Calculated properties

crystal, symmetry, theory, result
KCuHfS3, Cmcm, DFT (r2SCAN), average volume per atom 21.3 Å3/atom
Cs2GeS3, C2/m, hybrid DFT (HSE06), calculated direct gap Eg^dir 3.65 eV
SrTiN2, I-42d, DFT (r2SCAN), mass density 4.36 g/cm³; E_coh per atom 5.51 eV per atom
Na6CdTe4, P-42m, r²SCAN+rVV10, lowest optical phonon frequency at Γ 49 cm^-1; highest phonon frequency at Γ with the non-analytical term correction 209 cm^-1; mean wavenumber of the polar vibrational modes 113 cm^-1